formula  case  theory  remark  principal ²⁰⁹Bi hyperfine value (smallest in size) [MHz]  principal ²⁰⁹Bi hyperfine value (middle in size) [MHz]  principal ²⁰⁹Bi hyperfine value (largest in size) [MHz]
Si-I  Bi–Zn defect pair (BiSi–ZnSi), charge 0, spin 1/2, about Cs symmetry, nucleus: Bi with 3 Si at 2.61 to 2.63 Å and 1 Zn at 2.66 Å, part of the defect, 3.82 Å from the atom with the most spin  HSE  probably depends on the cell's size; rough, as it's sensitive to the k-mesh; the isotropic part lacks core polarization  -60.2  -87.0  -87.8